First-principles data

Ge3N2O3 (space group Cmcm)
functional: r2SCAN+rVV10
heat of formation: -1.0 eV atom⁻¹

BFeNi, (010)-oriented film, film thickness ca. 8 Å, Miller indices {100} in the underlying tetragonal lattice, Pd substitution at the outermost Fe positions
functional: DFT-r2SCAN
remark: doubtful
work function Φ: 4.4 eV

InGa2AlO6 (space group Cm)
functional: DFT-PBE
remark: doubtful
direction-averaged hole mass m_h (harmonic mean): 4.308 m_e

Hg2Na (10-10) surface (space group No. 191), 4.5 Å slab
functional: revPBE
work function Φ: 2.6 eV

NiSi2, (111)-oriented film, thickness ≈ 12 Å, V substituted for the outermost Si
functional: WC
DOS within ~0.2 eV of E_F: 0.597 states/eV per atom
spin polarization P close to the Fermi level: 76.13 %
largest on-site spin moment: 1.223 Bohr magnetons

Hf2O8TiZr (space group No. 2)
functional: DFT-PBE
computed band gap: 2.4 eV

Na3MnCPO7 (space group P21/m)
functional: DFT-HSE06
net magnetization: 0.4 μB per atom

AlAs2Ga2Sb (010) surface (space group No. 44), 6.2 Å slab
functional: PBEsol+D3(BJ)
computed band gap: 0.0 eV

dhcp Au (0001) surface, 4.8 Å slab
functional: DFT-PBE
DOS within ~0.2 eV of E_F: 0.310 states/eV per atom

MoReS2Te2 (space group No. 156), Bi at the Te position (next to 3 Re), site fraction 1/8
functional: PBE+D3(BJ)
substitution energy E_sub: -0.1 eV

GeSi (11-20) surface (space group No. 156), H-capped slab of thickness 5.9 Å
functional: DFT-PBEsol
distance between the slab's top and bottom atomic planes, not counting H: 3.984 Å
d_min (non-H atoms only): 2.350 Å

GeP6Pb3Sn2 (space group No. 157)
functional: PBE+D3(BJ)
heat of formation: 0.1 eV atom⁻¹

wurtzite AlP (space group P63mc), Sn substituting for Al, 5.56% Sn
functional: DFT-PBEsol
unit-cell edge length a: 3.891 Å
unit-cell edge length c: 6.342 Å
mean dopant-site bond length (CN = 4): 2.546 Å
change in cell volume per atom: 1.247 %

Se6SnTiZr, neutral vacant Se site (next to 2 Ti and 1 Zr) in a sheet, supercell size: 27 atoms
functional: DFT-PBEsol
height difference Δz between the highest and lowest atoms: 3.434 Å
average outward displacement of the defect's nearest neighbors: 0.356 Å
largest displacement of a host atom: 0.590 Å

GeNi2 (010) surface (space group No. 62), 7.6 Å slab
functional: DFT (LDA)
work function Φ: 5.1 eV

AlN, 2D sheet
functional: TPSS
conduction band minimum below the vacuum level: 2.2 eV